Computed values

compound, functional, remark, barrier to migration [eV]
diffusion of the interstitial B in bulk C54 TiSi2, r2SCAN, this method missed its lab check, 1.71
diffusion of the pair of substitutional Cu and a vacancy on Si sites in bulk C11b WSi2, r2SCAN, not checked against measurements, 0.57